{"formula": "wurtzite gallium nitride", "case": "Ga-site Gd (GdGa)", "xc": "r²SCAN", "nearest-neighbor Gd-N distance (charge state 0) [Å]": 2.19, "Gd dopant offset from the lattice site at q = 0 [Å]": 0.03}
{"formula": "ordered In0.125Al0.875N", "sg": "Cm", "case": "Al-site Gd (GdAl), alloy with ordered site occupancy, 2a crystallographic site with 4 adjacent nitrogen atoms, 1.91 Å away on average", "xc": "HSE06", "remark": "this charge state isn't settled", "nearest-neighbor Gd-N distance (charge state 0) [Å]": 2.19, "Gd dopant offset from the lattice site at q = 0 [Å]": 0.04}
{"formula": "α-silicon nitride", "case": "Si-site Gd (GdSi), Wyckoff 6c, CN = 4 (N), d_avg = 1.74 Å", "xc": "DD-RSH-CAM", "remark": "this charge state isn't settled", "nearest-neighbor Gd-N distance (charge state +3) [Å]": 2.26, "Gd dopant offset from the lattice site at q = +3 [Å]": 2.21, "nearest-neighbor Gd-N distance (charge state +1) [Å]": 2.22, "Gd dopant offset from the lattice site at q = +1 [Å]": 2.01, "nearest-neighbor Gd-N distance (charge state -1) [Å]": 2.11, "Gd dopant offset from the lattice site at q = -1 [Å]": 0.20}